* tetragonal MgRhGe (space group P4/nmm, No. 129): DFT-r2SCAN formation energy -0.57 eV per atom
* monoclinic SnB2O5 (space group P2_1/c, No. 14): DFT-HSE06 theoretical electronic band gap 3.80 eV
* tetragonal MgBeS2 (space group I-42d, No. 122): DFT-r2SCAN LTC in the direction of easiest heat flow at 300 K from the phonon Boltzmann equation at the r2SCAN level 25.51 W m-1 K-1, r2SCAN gain in phonon thermal conductivity at 300 K with all elements monoisotopic 3.6 %
* cubic Cr3Ga (space group Fm-3m, No. 225): DFT-r2SCAN theoretical density 6.91 g/cm³, atomisation energy per atom 3.38 eV per atom, density of states at the Fermi energy 0.16 per eV per atom
* Nb9O8N (space group P4/mmm): DFT-r2SCAN net spin moment 0.00 μB per atom
* orthorhombic Zn3TiGe2N6 (space group Pna2_1, No. 33), (100) facet: DFT-r2SCAN specific surface energy 1.67 J/m²
* stannite Cu2HgSiTe4, temperature: 600, bands: hse06, carriers: electrons, doping: 19: r2SCAN's bands fitted to HSE06's (with spin-orbit coupling) band-gap energy of the bands employed, from HSE06 with spin-orbit coupling (SOC) 0.65 eV
* orthorhombic InS (space group Pnnm, No. 58), carriers: holes: HSE06 with spin-orbit coupling where it matters, at 300 K hole density-of-states effective mass (HSE06) 0.83 mₑ
* TmBiO3 (space group R-3): DFT-r2SCAN (remark: 4f levels left out) theoretical Eg^dir 3.06 eV, bandgap calculated with spin–orbit coupling (SOC) 2.85 eV
* tetragonal Nd2BiO2 (space group I4/mmm, No. 139): r2SCAN+rVV10 largest minus smallest principal plasma frequency 5.17 eV
* PbSb2O6-type SrSb2O6: DFT-r2SCAN shear modulus 50 GPa, Young's modulus (Y) 130 GPa
* orthorhombic Cs2CuP (space group Cmcm, No. 63): DFT-r2SCAN net spin moment 0.00 μB per atom